| Crystal | Space group | Case | Functional | Remark | Result |
|---|---|---|---|---|---|
| AgTlI2 | I4/mcm | at 3 GPa | GGA-PBEsol | - | lowest optical phonon at the zone centre (negative if imaginary) 24.55 cm⁻¹ |
| MgCu2GeSeTe3 | Cm | - | PET-MAD-S 1.6+D3(BJ) (machine-learned potential) | - | formation energy -0.38 eV per atom |
| Cd2Pb2S3Te | R3m | - | GGA-PBEsol | - | hole mass (harmonic mean over directions) 0.334 m_e |
| Nb2AuC | R-3m | - | GGA-PBEsol | - | density of states within about 0.2 eV of the Fermi level 0.493 states/eV per atom; mean Fermi velocity 4.821 10⁵ m/s |
| Ta₅MoCN₅ | P3m1 | - | r²SCAN | - | volume 10.8 Å³ per atom |
| Ta₃Nb₄ | I4/mmm | - | mBEEF | - | density of states within about 0.2 eV of the Fermi level 1.502 states/eV per atom |
| In5Ga2As7 | R3m | - | PBE0 | - | volume 26.8 Å³ per atom |
| Ta₁₀NbV | C2/m | - | r2SCAN+rVV10 | - | density of states within about 0.4 eV of the Fermi level 1.313 states/eV per atom |
| zinc-blende AlP | F-43m | +3.6% uniaxial strain along [111], other dimensions held | r²SCAN | - | energy relative to the unstrained cell 14.35 meV/atom; uniaxial stress, positive in tension 6.074 GPa |
| YSi₂TaO₈ | I4̄m2 | - | GAM | - | calculated band gap 3.36 eV |
| ZrNi2P2 | I4/mmm | - | HSEsol | - | calculated band gap 0.00 eV |
| ordered Rb₀.₅Na₀.₅AgSe | P3̄m1 | - | PET-OMAD-S (machine-learned potential) | without LO-TO splitting | highest zone-center phonon frequency 172 cm⁻¹ |